formula	case	theory	remark	result
reaction Ni(tmeda)Cl* → NiCl* + tmeda* on Al-terminated Ni2Al3(10-11)	tmeda: tetramethylethylenediamine	r2SCAN+rVV10//rev-vdW-DF2	this method puts whole depositions too far uphill	reaction energy with each species adsorbed separately 0.30 eV
wurtzite ZnO(10-10), hydroxylated with 3.0 nm⁻² terminal OH, 3.0 nm⁻² bridging OH and 3.0 nm⁻² H2O	reaction O-H* + InMe3 → O-InMe2* + CH4 (first ligand exchange), in-plane supercell area 1.34 nm²	rev-vdW-DF2//r2SCAN+rVV10	not checked against measurements	reaction energy ΔE, separated reactants → separated products -1.90 eV; E_rxn with the gaseous product still adsorbed, relative to the separated reactants -2.09 eV; E_des (product) 0.19 eV
dissociation of adsorbed HCOOH into adsorbed HCOO and H on the Rh(111) surface precovered with 1.9 MeCp ligands per nm²	slab cell with a surface area of 1.57 nm²	rev-vdW-DF2	not checked against measurements	reaction energy with each species adsorbed separately -0.81 eV
H-Ge(100) surface (2×1, 1 H on each dimer atom)	etch step (*Ge)2(*GeH)GeH + Br(g) → (*Ge)2(*GeH)Ge• + HBr(g) (Br• taking H), A_cell = 1.28 nm²	HSE06-D3(BJ)//r2SCAN+rVV10 with a CCSD(T) cluster correction	not checked against measurements; the path is probably at a poor site; without the halogen atom's spin-orbit coupling	overall reaction energy (isolated reactants to isolated products) -0.69 eV; energy of reaction from infinitely separated reactants to surface-bound products prior to desorption -0.92 eV
reaction SiCH3* → CH3* + Si* on Si-terminated NiSi2(111) precovered with 5.2 CH3 per nm²	slab cell with a surface area of 1.15 nm²	rev-vdW-DF2	not checked against measurements	reaction energy with each species adsorbed separately -0.20 eV
otherwise clean germanium (001)-(2×1) surface	reaction SiH2Cl* → SiH2* + Cl* (decomposition of an adsorbed fragment; the group's Cl moves to a surface Ge atom that is three or more bonds from its site, and its Si atom bonds to a surface Ge atom that is two bonds from its site) at the two atoms of one dimer (Ge-SiH2Cl and Sn-Cl), in-plane supercell area 2.56 nm²	HSE06-D3(BJ)//r2SCAN+rVV10	not checked against measurements; a state with two lone dangling bonds may have a lower, spin-polarized form; other bonds change too; the reference surface relaxed to a lower form	reaction energy ΔE 0.72 eV
reaction TaH(NH2)Cp2* → TaHCp2(NH)* + H* on N-terminated ε-TaN(10-11)	-	r2SCAN+rVV10//rev-vdW-DF2	this method puts whole depositions too far uphill; an adsorbate's ring lies on the surface, and has nearly left its metal	reaction energy with each species adsorbed separately -1.56 eV
reaction MoHCp2Cl* + H* → MoCp2Cl* + H2* on Mo(110)	-	optB88-vdW//rev-vdW-DF2	this method puts whole depositions too far uphill; an adsorbate's ring lies on the surface, and has nearly left its metal	reaction energy with each species adsorbed separately 0.99 eV
the reaction Al(CH3CH(CH2)CH3)I* → AlI* + CH3CH(CH2)CH3* on Al/Cu-terminated θ-CuAl2(101)	-	r2SCAN+rVV10//rev-vdW-DF2	this method puts whole depositions too far uphill	reaction energy with each species adsorbed separately 0.06 eV
breakdown of HCOOH* into HCO* and OH* on an Ru(0001) surface carrying a preadsorbed O layer of 5.9 atoms per nm²	slab cell with a surface area of 1.02 nm²	optB88-vdW//rev-vdW-DF2	not checked against measurements	reaction energy with each species adsorbed separately 0.15 eV
Al(N(CH3)2)F2(ad) dissociation to Al(N(CH3)2)F(ad) + F(ad) over NiAl(100) (Al termination)	-	RPBE//rev-vdW-DF2	this method puts whole depositions too far uphill	reaction energy with each species adsorbed separately -0.08 eV
a-GeSe2	reaction Se-Se + CH3OH → Se-OCH3 + H-Se of one molecule with one Se-Se bond, typical single bond, r = 2.35 Å, attacked Se (1 Se, 1 Ge), leaving Se (1 Se, 1 Ge, 97° to the bond)	rev-vdW-DF2 on r2SCAN+rVV10 geometries	the same calculation in r2SCAN+rVV10 missed its lab check on reaction energies; a learned potential made the glass; includes a lasting rearrangement of the glass	overall reaction energy from the free gas molecule and guest-free glass to the product (negative if downhill) 1.07 eV
β-Si3N4(10-10) with 4.5 NH2 and 4.5 NH per nm²	etch step (*N)2SiF2 + H2O(g) → (*N)SiF2(OH) + *NH (H2O breaking the Si-N back bond; once the site has reacted with 1 HF), 1.32 nm² cell	rev-vdW-DF2//r2SCAN+rVV10	not checked against measurements; other bonds change too	product energy relative to the separated reactants at the best site found -0.68 eV
the reaction CH3CH2OH* → CH2CH2OH* + H* on Ir(111) precovered with 1.9 (EtCp) per nm²	1.61 nm² cell	optB88-vdW//rev-vdW-DF2	not checked against measurements	reaction energy with each species adsorbed separately 0.12 eV
elementary step cyclo[CH(SiI2)CHCHCHCH]* → cyclo[CH(SiI)CHCHCHCH]* + I* on the Co/Si-terminated CoSi2(110) surface	-	r2SCAN+rVV10//rev-vdW-DF2	not checked against measurements	reaction energy with each species adsorbed separately -0.27 eV
hydroxylated α-Al2O3(0001), with 15.3 bridging OH per nm²	reaction O-H* + NbF5 → O-NbF4* + HF (first ligand exchange), A_cell = 1.37 nm²	RPBE//r2SCAN+rVV10	not checked against measurements	overall reaction energy ΔE (isolated reactants → isolated products) -0.23 eV; net energy change for adsorption plus surface reaction, starting from separated reactants and excluding product desorption -0.57 eV; energy cost of releasing the product molecule from the surface into the gas phase 0.34 eV